Computed values

With r2SCAN, we obtain for Pd2P2O7 [C2/m] an electrons per atom (filled shells, Pd 4d) of 8.5, a band centre from the valence band top (filled shells, Pd 4d) of -1.50 eV, an electrons per atom (filled shells, P 3p) of 1.0, a band centre from the valence band top (filled shells, P 3p) of -6.54 eV, an electrons per atom (filled shells, O 2p) of 4.8 and a band centre from the valence band top (filled shells, O 2p) of -4.58 eV.

With r2SCAN, we obtain for Ba2 O6 Re1 Tm1 [No. 225] an electrons per atom (filled shells, Ba 5p) of 5.9, a band centre from the Fermi level (filled shells, Ba 5p) of -13.04 eV, an electrons per atom (filled shells, Tm 5d) of 1.3, a band centre from the Fermi level (filled shells, Tm 5d) of -4.83 eV, an electrons per atom (filled shells, Re 5d) of 4.3 and a band centre from the Fermi level (filled shells, Re 5d) of -4.97 eV.